Computed values

| crystal | symmetry | case | functional | calculated E_g^dir [eV] |
|---|---|---|---|---|
| BaTiV2O8 | C2/m | (110) surface, 4.7 Å film | HSE | 4.146 |
| NaLuPo2 | R-3m | - | HSE | 2.081 |
| GaVO4 | C2/m | (001) surface, 6.2 Å film | r2SCAN+D3(BJ)-ATM | 2.653 |
| KScSe2 | R-3m | (11-20) surface, 7.9 Å film | GGA-PBEsol | 1.774 |